DFT results

Compound & Symmetry & Case & Functional & Remark & ΔE$_{sub}$ [eV] \\
\hline
monoclinic Ga$_6$NP$_2$As$_3$ & Pm & Al-on-Ga substitution (site 6 of 6), 1 in every 12 substituted & MACE-MPA-0 (machine-learned potential) & - & -0.33 \\
trigonal W$_2$AgCuAl$_8$ & P312 & Zr-on-W substitution (next to 9 Al and 3 Cu), 1 in every 6 substituted & PBEsol & - & -0.61 \\
SrRhGeSi2 & I4mm & Ga substituting for Si, 1 in 10 & PBEsol & - & 0.24 \\
tetragonal In$_8$N$_3$As$_5$ & I$\bar{4}$m2 & S-on-As substitution (site 2 of 2), 1 in every 10 substituted & HSE06 & - & -1.32 \\
AgSe2O5 & P-1 & Cu substituting for Ag, 1 in 4 & rVV10 & - & -0.90 \\
triclinic GeBiTe$_3$ & P$\bar{1}$ & Si-on-Ge substitution, 1 in every 6 substituted & GAM & doubtful: it includes the strain energy of another functional's geometry & 0.64 \\
hexagonal WAl$_5$ & P6$_3$22 & Sn-on-Al substitution (site 1 of 3), 1 in every 30 substituted & PET-OMat-S (machine-learned potential) & - & 1.45 \\
trigonal Ti$_4$Ga$_2$CN & P$\bar{3}$m1 & vanadium-on-Ti substitution (next to 3 C), 1 in every 16 substituted & r2SCAN & - & 0.51 \\
trigonal Hf$_2$ZrNb$_2$S$_{10}$ & P3m1 & vanadium-on-Nb substitution (site 1 of 2), 1 in every 6 substituted & r2SCAN & doubtful: it includes the strain energy of another functional's geometry & 0.07 \\
LaAt3 & - & I substituting for At (2-fold site) in a sheet, 1 in 24 & r2SCAN & - & -0.18 \\
hexagonal SrPdP & P6$_3$/mmc & As-on-P substitution, 1 in every 8 substituted & r2SCAN & - & 0.12 \\
tetragonal CaAu$_6$Si$_2$ & P4/mmm & Cu-on-Au substitution (14-fold site), 1 in every 24 substituted & vdW-DF-cx & doubtful: it includes the strain energy of another functional's geometry & 0.25 \\